First-principles data

At the PBEsol level, Al7Co2Fe2 (C2/m) shows a lattice constant a of 6.104 Å, a lattice constant b of 7.387 Å, a lattice constant c of 6.438 Å, a density of 4.898 g/cm³, a mean distance to the nearest neighbour of 2.391 Å and a β of the conventional cell of 102.2 °. According to r2SCAN, a substitutional Li impurity at the Ag site (site 3 of 3) in Ag5Cu2 (I4/mmm) (1 in 25) has a lattice constant a of 2.872 Å, a lattice constant c of 26.36 Å, a mean distance from the doped site to its 12 nearest neighbours of 2.874 Å and a change in volume per atom of -0.519 %. According to r2SCAN, a substitutional Cu impurity at the Cr site in CuAl2-type BCr2 (1 in 16) has a lattice constant a of 5.117 Å, a lattice constant c of 4.237 Å, a mean distance from the doped site to its 15 nearest neighbours of 2.523 Å and a change in volume per atom of 0.125 %. At the r2SCAN level, Zn substituting for Fe in D019 Fe3Sn (P63/mmc) (1 in 18) shows a lattice constant a of 5.513 Å, a lattice constant c of 4.349 Å, a mean distance from the doped site to its 12 nearest neighbours of 2.730 Å and a change in volume per atom of 1.135 %.